Calculated properties

Calculations on the nitrogen vacancy with an added hydrogen atom near the interface of Al2O3 deposited on GaN(0001) (Al2O3/GaN interface 2, nitrogen-polar (000-1) orientation of the GaN, 6.2 Å into the GaN) with TASK (remark: one site in one model; a metastable level in HSE06; the same calculation in HSE06 missed its lab check) yield a transition level above valence band of GaN (+1/0) of 1.47 eV. Calculations on interstitial H near the Al2SiO5/GaN(0001) interface (2.5 Å into the amorphous Al2SiO5 from interface 1, the Ga face, (0001), of GaN against Al2SiO5, bonded to 1 O at charge +1, bonded to 1 Al + 1 Si at charge -1) with r2SCAN (remark: one site in one model; one charge is only metastable; the same calculation in HSE06 missed its lab check) yield a transition level above valence band of GaN (+1/0) of 4.49 eV. With TASK, we obtain for interstitial H near the interface of Si3N4 on GaN(1-100) (2.2 Å into the GaN from interface 2, bonded to 1 N at charge +1, bonded to 3 Ga at charge -1) (remark: one site in one model; its rebonding leaves an atom further out short of a bond; the same calculation in HSE06 missed its lab check) a transition level above valence band of GaN (+1/-1) of 2.54 eV. Calculations on a Ga vacancy near the SiO2 interface on both polar faces of GaN (d = 6.0 Å from interface 1 into GaN, (0001) Ga-face of GaN abutting SiO2, NN: 4 N) with r2SCAN (remark: one site in one model; the same calculation in HSE06 missed its lab check) yield a transition level above valence band of GaN (0/-1) of 0.95 eV. With HISS, we obtain for gallium vacancy near the heterointerface of pseudomorphic Al0.25Ga0.75N grown on GaN(0001) (d = 6.2 Å from interface 1 into GaN, (0001) Ga-face of GaN abutting Al0.25Ga0.75N, NN: 4 N) (remark: one site in one model; a metastable level in HSE06; the defect moves or rebonds away from this site; the same calculation in HSE06 missed its lab check) a transition level above valence band of GaN (+3/+2) of 1.36 eV. Calculations on nitrogen vacancy near the HfO2/GaN(0001) interface (HfO2/GaN interface 1, gallium-polar (0001) orientation of the GaN, 1.5 Å into the GaN) with HISS (remark: one site in one model; the defect moves or rebonds away from this site; includes a wider rearrangement of the stack; the same calculation in HSE06 missed its lab check) yield a transition level above valence band of GaN (+3/+1) of 1.97 eV.